Calculated properties

Calculations on Al2GaAs3 (space group P3m1) with DFT (PBEsol) yield a formation energy of -0.39 eV per atom. With DFT (PBEsol), we obtain for GeSi2N4 (space group #9) ((001) biaxial strain, ε = -0.75%) a longest distance from Ge to its first shell of neighbours of 1.839 Å and a strain normal to the (001) plane of 0.460 %.